First-principles data

Crystal	Space group	Theory	Remark	Energy relative to the composition-weighted average of LiLa2C3O9F and LiY2C3O9F in their P-6m2 forms [meV atom⁻¹]
LiLaYC3O9F	P3m1, No. 156	LDA	doubtful: the cell and its end members may not have kept one structure	3.715